Mo<sub>2</sub>GeSi<sub>3</sub> (Amm2, no. 38) was studied in PW91, where its V/N equals 14 Å³/atom.

Si<sub>2</sub>CGe (P3m1, no. 156) (biaxial ε<sub>∥</sub> = -2%, (10-10) plane) was studied in LDA, where its V/N equals 14 Å³/atom.

Within PET-OMAD-S (machine-learned potential), Sc6SnB2Sb (P4/mmm) is found to have a bulk modulus B of 86 GPa.

Within PBE+D3(BJ), MgSn<sub>3</sub>O<sub>4</sub> (Cm, no. 8) (+2.4% [001] uniaxial strain) is found to have a calculated E<sub>g</sub> of 1.2 eV.